Ag₈Ba₃Ga₃ (P1̄, #2), neutral barium monovacancy (18-fold site), 28-site supercell, all Δμ = 0 relative to the elemental phases
functional: r2SCAN+SOC
remark: doubtful: it includes the strain energy of another functional's geometry
energy of formation: 2.1 eV

AuCs₂CuI₆ (I4/mmm, #139), neutral iodine monovacancy (6-fold site), 30-site supercell, all Δμ = 0 relative to the elemental phases
functional: AM05
remark: doubtful: it includes the strain energy of another functional's geometry
energy of formation: 0.8 eV